PET-MAD-S 1.6 (machine-learned potential) predicts that the point defect V$_{\mathrm{C}}$[0] in rock salt TiC (32-atom cell, Ti-rich growth conditions) has a defect formation energy of -1.43 eV.